Calculated properties

DFT-LDA predicts that a two-dimensional crystal of 1T-titanium diselenide (1-layer-thick film) has a vacuum work function of 5.58 eV.

DFT (PBE) gives the (10-11) face of dimolybdenum nitride (Mo$_2$N) (R-3m, no. 166) (4.9 Å thick film) a vacuum work function of 4.11 eV. Experimentally, Mo2N (phase not stated) has a work function of 5.33 eV.

RPBE predicts that the (001) surface of FeB-type TiSi (Pnma) (9.9 Å film) has a vacuum work function of 3.69 eV.

rev-vdW-DF2 predicts that a sheet of MnFeTe2 (P-4m2) (2 layers) has a vacuum work function of 4.53 eV.

PBE+D3(BJ) predicts that the (11-20) face of Li-Al compound Li$_5$Al$_4$ (P-3m1, no. 164) (8.9 Å thick film) has a vacuum work function of 3.91 eV.

PBE+D3(BJ) predicts that a two-dimensional crystal of TiSSe (P3m1, no. 156) (1-layer-thick film) has a vacuum work function of 5.38 eV.

rev-vdW-DF2 gives the (11-20) face of molybdenum tungsten nitride (MoWN$_2$) (P-6m2, no. 187) (7.1 Å thick film) a vacuum work function of 4.73 eV.

r2SCAN+rVV10 gives L21 MnCo$_2$Si (110) (5.9 Å thick film) (remark: doubtful) a vacuum work function of 4.71 eV.

DFT (PBEsol) gives the (100) surface of WMo (Cmmm) (7.9 Å film) a vacuum work function of 4.15 eV.

r2SCAN meta-GGA gives the (110) surface of RuNiAl2 (P4/mmm) (6.3 Å film) a vacuum work function of 4.83 eV.

WC predicts that a two-dimensional crystal of BC$_{31}$ has a vacuum work function of 5.23 eV.

DFT (PBE) gives the (100) surface of MgNi2AgGe2 (Pmn21) (6.1 Å film) a vacuum work function of 4.27 eV.